{"formula": "SiO2 on Si(111) (model 2)", "case": "Si dangling bond (backed by three Si, a centre of the Pb family) near the interface, 1.1 Å into the Si from interface 2", "xc": "hybrid DFT (HSE06)", "remark": "one site in one model; this method failed its lab check", "vertical charge transition level above the Si VBM (charge -1 → 0) [eV]": 0.49, "lattice relaxation energy following the vertical -1 → 0 transition [eV]": 0.50, "ΔQ (0/-1) [amu^½ Å]": 3.0}